Calculated properties

r²SCAN+D4 run on Rb2Cd5As4 (No. 63), neutral arsenic monovacancy (site 2 of 2), 44-site supercell, all Δμ = 0 relative to the elemental phases (remark: doubtful: it includes the strain energy of another functional's geometry) finished: formation energy = 2.42 eV
r²SCAN+D3(BJ) run on TiHf2NbTe8 (No. 1), phosphorus-for-tellurium substitution (site 8 of 8), 1/16 substitution finished: substitution energy = 0.28 eV